Crystal  Space group  Case  Functional  Remark  Result
the aqueous cleavage of the Si-O bond of Si(OH)2F-OSiH3 (a cluster model of SiO2) by acid hydrolysis with H3O⁺  -  no further explicit waters, etchant at 1 mol/L, associative path  DLPNO-CCSD(T)/CBS//B3LYP-D4 plus ωB97M-V/SMD solvation  this method missed its lab check; with so few waters the separated reactants lie too high, so the etchant seems too reactive  maximum Gibbs energy rise from the reactants or any minimum to a later transition state at 25 °C 87.0 kJ/mol; log10(k_Eyring/s⁻¹) per bond at 25 °C with 1 mol/L etchant -2.4
a-InGaZnO4 cooled at a rate of 3 × 10¹² K/s  -  O atom (bonded to 1 In, 1 Ga and 2 Zn at 1.92 to 2.31 Å), defect-free, quenched sample 2  r2SCAN with semicore states  such values missed their lab check; a learned potential made the glass  NQCC C_Q for ¹⁷O 1.76 MHz
reaction CF2ClI(g) + e⁻ → CF2I(g) + Cl⁻(g)  -  -  r2SCAN-D4//ωB97X-D3(BJ)  not checked against measurements  thermochemical threshold at 0 K -0.34 eV
D022 Al3Ta  I4/mmm  r2SCAN structure  DFT-r2SCAN  -  Sharvin conductance per unit area through the (001) plane 0.134 ×10¹⁵ S/m²; Sharvin conductance per unit area through the (100) plane 0.118 ×10¹⁵ S/m²; Sharvin conductance per unit area through the (110) plane 0.115 ×10¹⁵ S/m²; Sharvin conductance per unit area through the (101) plane 0.126 ×10¹⁵ S/m²; Sharvin conductance per unit area through the (111) plane 0.120 ×10¹⁵ S/m²
orthorhombic Pca2₁ HfO2  -  clamped to the polar phase's (001) plane at -2% biaxial strain, in its own lowest orientation  DFT-PBEsol  not checked against measurements  energy difference from the polar Pca2_1 film, E − E_film(Pca2_1) -22.9 meV per formula unit
gas-phase reaction Co(CO)2(NO)(thf) → Co(CO)(NO)(thf) + CO  -  thf: tetrahydrofuran  a collision-limit estimate on PBE0-D3(BJ)  not checked against measurements; the functionals disagree widely  log10(k∞,max/s⁻¹) at 200 °C 5.0; log10(k∞,max/s⁻¹) at 300 °C 7.3; log10(k∞,max/s⁻¹) at 400 °C 8.8
β-Si3N4(0001) with 6.0 NH2 and 6.0 NH per nm²  -  reaction N-SiH2(NEt2)* + H → N-SiH2(NEtCHMe)* + H2 (hydrogen abstraction by a radical; following N-H* + SiH2(NEt2)2 → N-SiH2(NEt2)* + HNEt2; the grafted Si is bonded to one NH of the surface), 1.50 nm² cell  r2SCAN+rVV10  not checked against measurements  adsorption energy prior to reaction, negative for binding -0.10 eV; reaction energy after desorption of the gaseous product, relative to the separated reactants -0.66 eV; E_rxn with the gaseous product still adsorbed, relative to the separated reactants -0.71 eV; desorption energy of the volatile product 0.04 eV
wurtzite AlN with Mg on 25% of the cation sites and Ta on 12.5% of the cation sites  -  (0001) film at +2% biaxial strain, one quasi-random Al30Mg12Ta6N48 cell  r2SCAN+rVV10  -  mean Z*⊥(Al), perpendicular to c 2.64 e; mean transverse (Born) effective charge Z*T of Al for displacement and polarization along c 2.78 e; mean Z*⊥(Ta), perpendicular to c 3.73 e; mean transverse (Born) effective charge Z*T of Ta for displacement and polarization along c 4.62 e; mean Z*⊥(Mg), perpendicular to c 1.82 e; mean transverse (Born) effective charge Z*T of Mg for displacement and polarization along c 2.05 e
Dy2O3  Ia-3  Li_i defect  DD-RSH-CAM  a lower state may be missing; the carriers may be the host's own; a further charge may be stable; this method missed its lab check  most positive stable charge state 1 e; lowest stable defect charge state 0.00 e
Si(110) surface with its remaining dangling bonds terminated by H  -  reaction SiH3Cl(g) → SiH3* + Cl* (dissociative adsorption) at two bonded surface atoms (bare Si and bare Si), 1.25 nm² cell  HSE06-D3(BJ)//r2SCAN+rVV10  r2SCAN+rVV10 missed its lab check on barriers  activation energy with respect to the adsorbed reactant 0.11 eV; ΔE‡ measured from the infinitely separated reactants -0.40 eV; ΔE‡_rev 2.14 eV; effective energy barrier (largest climb from any state to any later state on the path) 0.11 eV
dissociation of adsorbed cyclo[C(C(C)(CH2))CCHC(CH2)CHCH] into cyclo[C(C(C)(CH2))CCC(CH2)CHCH]* and H* on Ru(10-15)  -  -  RPBE//rev-vdW-DF2  -  ETS − EIS, with the adsorbed reactant as initial state 0.51 eV
Hf0.5Zr0.5O2/SiO2 gate stack on Si(001)  -  O atom (bonded to 1 Si at 1.60 Å and 1 Hf at 1.99 Å with an angle of 131°; 1.7 Å into the amorphous SiO2 from the SiO2/Hf0.5Zr0.5O2 interface nearest the channel's lower face) in a stack  r2SCAN ΔSCF on HSE06 geometries  atoms' shifts narrowly missed their lab check; one small model of the interface  O 1s core-level shift (CLS) from the average BE inside the amorphous SiO2 covering the channel's upper face -1.44 eV
silicon dangling bond with two N neighbors and one O neighbor, near the interface between Si(001) and Si4O5N2  -  1.9 Å into the amorphous Si4O5N2 from interface 1, total charge 0, reaction: Si-H + H2O → Si-OH + H2  DFT-r2SCAN  one path at one site in one model; not checked against measurements  initial-state energy EIS referenced to the isolated neutral passivated dangling bond and H2O(g) -0.38 eV; energy of the transition state with respect to a lone neutral passivated site and a free H2O molecule 1.45 eV; ΔE of the final state (reference: passivated site alone at q = 0 and free H2O) -0.98 eV
Al/Ni-terminated NiAl(110) with one outermost Al atom replaced by Sb  -  -  BEEF-vdW on rescaled rev-vdW-DF2 geometries  the same calculation in rev-vdW-DF2 missed its lab check on pure metals  formation energy of substitutional Sb at the Al site relative to SbH3(g) − 3/2 H2(g) and Al(s) -1.35 eV; energy of segregation from the corresponding site 4.2 Å deep to this site (negative if favorable) -2.11 eV
gas-phase reaction ReCl4 → ReCl3 + Cl  -  -  CCSD(T)//PBE0-D3(BJ)  a ground state's spin is unsure  bond dissociation energy at 298 K (as an enthalpy) 298.6 kJ/mol
a (001) superlattice of rutile TiO2 and ZrO2  -  5 and 1 cation planes in turn, stress-free, space group Cmcm, the ideal rutile cell's axes a ≤ b  DFT (LDA)  the same calculation in PBEsol on the r2SCAN+rVV10 structure missed its lab check; the rutile cell can't hold a distortion that may lower it  high-frequency dielectric constant along a 6.84; bb component of the electronic dielectric tensor 6.84; high-frequency dielectric constant along c 8.01
InAs  F-43m  intrinsic stacking fault on (111), under 2% compressive biaxial strain in the plane, repeated every 50 Å  TASK on r2SCAN geometries  not checked against measurements; a shift away from the gap comes only from the repetition  computed bandgap narrowing -0.004 eV; valence band maximum relative to that of the perfect crystal 0.006 eV; conduction band offset relative to the perfect crystal (positive upward) 0.011 eV
GaSb  F-43m  Se substituting for Sb at the (111) coherent twin boundary, a rotation twin, charge +1  HSE06 on r2SCAN geometries  not checked against measurements  dopant segregation energy at the site closest to the fault plane, taken from the side of the polar fault with the lower dopant energy, negative values meaning segregation is favored -0.012 eV
a-SiO2 with a surface OH coverage of 4.1 per nm²  -  reaction [C2H5O]* + MoF6 → F* + [C2H5O]MoF5 at a full inhibitor layer of ethanol (bound by EtOH + OH* → C2H5O* + H2O; 3.4 per nm²), 1.45 nm² cell, gas at 10 Pa  transition-state theory on rev-vdW-DF2//r2SCAN+rVV10  not checked against measurements; one patch of a glass that a learned potential made; the slab has a lower form; with estimated vibrations  kB T² d ln k/dT for the reaction from the adsorbed state at 400 °C 0.90 eV; common logarithm of the forward reaction rate coefficient (per second, from the adsorbed state) at 400 °C 4.5; log10 of the reverse rate constant in s⁻¹ at 400 °C 1.0; log10 of the fraction of impinging molecules that react at 400 °C -9.6
gas-phase dissociative electron attachment e⁻ + MoCp(CO)(NO) → MoCp(CO)⁻ + NO  -  -  r2SCAN-D4//ωB97X-D3(BJ)  not checked against measurements; a ground state's spin is unsure  thermochemical threshold at 0 K 2.82 eV
amorphous In-Ga-Zn oxide (In:Ga:Zn = 1:1:2)  -  O atom (bonded to 2 In, 1 Ga and 1 Zn; 3.17 Å from the defect) at an O vacancy holding two H (charge +2; as one H on metal and a hydroxyl; the missing O was bonded to 2 In and 2 Zn; nearest metals In at 2.0 Å, Zn at 2.5 Å, In at 2.8 Å, Zn at 3.1 Å and Zn at 3.5 Å)  DFT-r2SCAN  not checked against measurements; a learned potential made the glass; without the cell's charged background, about 0.2 eV higher per unit of positive charge; with the core hole its sign may differ  ΔEB(O 1s, initial state) with respect to the pristine-film O average 0.48 eV; defect-induced initial-state shift in the O 1s binding energy of the same atom -0.05 eV
CCHCHCHC* → CHCHCHC* + C* on Al-terminated θ-CuAl2(001)  -  -  harmonic transition-state theory on rev-vdW-DF2  this method missed its lab check on barriers  log10(k1/s⁻¹), forward step, T = 200 °C -1.3; log10(k1/s⁻¹), forward step, T = 300 °C 1.1; log10(k1/s⁻¹), forward step, T = 400 °C 2.9; log₁₀(k_−1/s⁻¹), reverse step, per site with θ = 1 for each reacting adsorbate, T = 300 °C 6.8
the reaction Ir(CO)3* → Ir(CO)2* + CO* on Si-terminated IrSi(011) (axes b < a < c)  -  -  optB88-vdW//rev-vdW-DF2  the same calculation in rev-vdW-DF2 missed its lab check  ETS − EIS, with the adsorbed reactant as initial state 0.45 eV
AuAl  P21/m  stoichiometric crystal, cell with β = 92°  PBEsol + transition-state theory with r2SCAN vibrations  the same calculation in r2SCAN missed its lab check on diffusion in compounds; a lower path may exist  Arrhenius activation energy at 300 °C of the net-transport (not tracer) diffusivity of Al (across (001)) 1.87 eV; log10 of the net-transport (not tracer) diffusivity of Al in cm²/s at 100 °C (across (001)) -26.0; log10 of the net-transport (not tracer) diffusivity of Al in cm²/s at 300 °C (across (001)) -17.2; log10 of the net-transport (not tracer) diffusivity of Al in cm²/s at 400 °C (across (001)) -14.7
a Si dangling bond (backed by three Si) near the interface of HfO2/SiO2 on Si(001)  -  0.4 Å into the Si from interface 1, the upper (001) face of Si against SiO2, total charge 0, reaction: Si-H → bare Si + H in a nearby bond  HISS  one path at one site in one model; the same calculation in HSE06 missed its lab check  energy barrier from the initial state to the transition state 2.80 eV
second transition state in the aqueous cleavage of the Si-O bond of Si(CH3)(OH)2-OH (a cluster model of a low-k organosilicate) by HF with H3O⁺  -  3 further explicit waters, etchant at 1 mol/L, its parts already together, associative path; at this point: Si-O breaks  B3LYP-D4/C-PCM  -  Si(central)–O(leaving) bond length 2.249 angstrom; magnitude of the imaginary frequency ν‡ 101 cm⁻¹
the gas-phase ion-pair formation e⁻ + ScMe2 → ScMe⁺ + CH3⁻ + e⁻  -  -  r2SCAN-D4//ωB97X-D3(BJ)  not checked against measurements  thermochemical threshold at 0 K 8.76 eV
reaction TiBr4* + Si* → TiBr3* + SiBr* on Si-terminated C54-TiSi2(111)  -  -  harmonic transition-state theory on RPBE//rev-vdW-DF2  the barrier may be too low, as DFT didn't follow the whole path  log₁₀(k_−1/s⁻¹), reverse step, per site with θ = 1 for each reacting adsorbate, T = 300 °C 8.2
atomic boron incorporated interstitially just below the Al-terminated (100) facet of RuAl  -  1.4 B atoms/nm², most stable site up to 2.15 Å deep  rev-vdW-DF2  metastable, as a structure with a displaced host atom lies lower  lowest of the three vibrational frequencies of B (host atoms fixed) 402 cm⁻¹; B local vibrational mode (LVM) frequency, middle of three, host frozen 403 cm⁻¹; ν_max(B) (highest of 3 modes, fixed host) 820 cm⁻¹
elementary step CHNH* + * → CNH* + H* on tetragonal MoSi2(112) with Si termination  -  -  rev-vdW-DF2  this method missed its lab check  ETS − EIS, with the adsorbed reactant as initial state 1.08 eV
pair of neutral As and Pd atoms in vacuum  -  lowest electronic state found, classical scattering by the repulsive part of the potential, by centre-of-mass energy  scalar-relativistic PBE0  not checked against measurements  transport cross section at 100 eV 4.39 Å²; transport cross section at 300 eV 2.88 Å²; transport cross section at 1000 eV 1.57 Å²; transport cross section at 3000 eV 0.832 Å²
amorphous In-Ga-Zn oxide (In:Ga:Zn = 1:2:1)  -  Zn atom (with a share of the trapped electrons; neighbours O at 1.97, 1.97 and 2.20 Å; nearest metal Zn at 2.47 Å; 3.68 Å from the defect) at interstitial H (charge -1; as a hydroxyl; nearest metals Ga at 2.5 Å, Ga at 2.6 Å, Ga at 2.6 Å, In at 2.7 Å and Ga at 3.4 Å)  LAK on r2SCAN geometries  such values missed their lab check; a learned potential made the glass; metals trap two of the electrons, and in HSE06 such forms are almost never as stable as charge +1; includes a lasting rearrangement of the glass  C_Q(⁶⁷Zn) 23.8 MHz; quadrupole asymmetry parameter η 0.52